1. Zn₂La₂O₅ (space group Pnma), fluorine dopant on an oxygen site, defect on 8d at 0.21, 0.52, 0.29, under the growth conditions where it forms most easily: r²SCAN with HSE06 band edges defect formation energy with E_F halfway between the VBM and CBM 0.72 eV
2. tetragonal strontium titanium trioxide, niobium dopant on a titanium site: DD-RSH-CAM (remark: further charges may be stable; By its imaginary polar vibration the perfect crystal would distort at 0 K, and these numbers are for the undistorted form) transition level ε(+1/0) measured from the VBM 4.31 eV, transition level ε(+1/0) measured down from the CBM 0.00 eV
3. Fe4Pt (space group I4/m), dilute Rh solute: DFT-r2SCAN (remark: it replaces Pt; with a chemical potential of -0.64 eV for the replaced atom) solution energy E_sol (elemental solute reference) -0.50 eV
4. Be₂CaAs₂ (space group P3̄m1), (101̄2) slab, As termination above Be, from the bulk band edges: DFT-HSE06 CBM depth below vacuum 3.26 eV
5. Ca₃AsCl₃ (space group Pm3̄m), arsenic vacancy: DD-RSH-CAM (remark: further charges may be stable) transition level ε(+2/+1) measured from the VBM 0.90 eV, transition level ε(+2/+1) measured down from the CBM 2.77 eV
6. Pd₂MnAs (space group Fm3̄m), (110) slab, Pd2MnAs termination above Pd2MnAs: DFT-r2SCAN outward relaxation of surface Mn atoms relative to the slab center 0.07 Å, outward relaxation of surface Pd atoms relative to the slab center -0.10 Å, outward relaxation of surface As atoms relative to the slab center -0.03 Å
7. MgTeO4 (space group P2/c), interstitial Mg: r²SCAN with HSE06 band edges (remark: further charges may be stable) PL band width W(300 K) for hole capture by the 0 state 0.64 eV
8. TiFeIrAl (space group F-43m), Ir vacancy, in the growth that favours it most: r²SCAN with HSE06 band edges E_form at the VBM (q = 0) 3.06 eV, E_form at the VBM (q = -1) 3.06 eV, E_form at the VBM (q = -2) 3.08 eV, E_form at the VBM (q = -3) 3.11 eV